HSE06 predicts that the point defect Cr_Nb (site 2 of 2) in alpha-Nb2C [#62] (on 1 of 16 sublattice sites) has an average DOS within approximately ±0.4 eV of the Fermi level of 0.254 states/eV per atom.
r2SCAN predicts that the neutral point defect V_Fe (site 3 of 4) in CoFe15 [#221] (simulation box of 32 atoms) has an average DOS within approximately ±0.4 eV of the Fermi level of 0.725 states/eV per atom, a spin polarisation near the Fermi level of -42.14 %, a cell spin magnetic moment of 78.09 μ_B and a maximum atom-resolved spin moment of 2.734 μ_B.
r2SCAN gives the point defect Co_Ni (site 1 of 2) in Ni4CaO8 [#166] (on 1 of 8 sublattice sites) an average DOS within approximately ±0.4 eV of the Fermi level of 0.397 states/eV per atom, a spin polarisation near the Fermi level of 47.88 %, a cell spin magnetic moment of 2.913 μ_B and a maximum atom-resolved spin moment of 1.642 μ_B.
HSE12 gives Al3Ir2Ca2 [#12] an average DOS within approximately ±0.4 eV of the Fermi level of 0.349 states/eV per atom.
r2SCAN gives the neutral point defect Fe_Ni in Ni2PtFe [#139] (simulation box of 32 atoms) an average DOS within approximately ±0.4 eV of the Fermi level of 0.702 states/eV per atom, a spin polarisation near the Fermi level of -62.83 %, a cell spin magnetic moment of 42.18 μ_B and a maximum atom-resolved spin moment of 3.265 μ_B.
HSE06 predicts that Ga substituting for Zn in BaLaAu2Zn2 [P-3m1] (1 in 8) has an average DOS within approximately ±0.4 eV of the Fermi level of 0.608 states/eV per atom.
r2SCAN+SOC gives the neutral point defect N_i in AlAu3Pd [#12] (simulation box of 30 atoms) an average DOS within approximately ±0.4 eV of the Fermi level of 0.286 states/eV per atom.
optB88-vdW predicts that ordered LaGa0.5Al0.5Si2 [#38] has an average DOS within approximately ±0.4 eV of the Fermi level of 0.435 states/eV per atom.
PBEsol predicts that Pt8Y3Ca [#156] has an average DOS within approximately ±0.4 eV of the Fermi level of 0.621 states/eV per atom.
LDA predicts that Mo7V [#123] has an average DOS within approximately ±0.4 eV of the Fermi level of 0.587 states/eV per atom.
r2SCAN predicts that Bi2CoLa4 [#65] has an average DOS within approximately ±0.4 eV of the Fermi level of 0.637 states/eV per atom, a Voigt–Reuss–Hill shear modulus of 16.77 GPa, an isotropic Young's modulus in the Voigt–Reuss–Hill (VRH) scheme of 44.80 GPa, a Poisson's ratio (Hill) of 0.336, a longitudinal sound speed in the polycrystalline material of 2.925 km s⁻¹ and a polycrystalline transverse sound velocity of 1.455 km s⁻¹.
r2SCAN predicts that the point defect Li_Sb in rhombohedral Sb (on 1 of 32 sublattice sites) has an average DOS within approximately ±0.4 eV of the Fermi level of 0.235 states/eV per atom.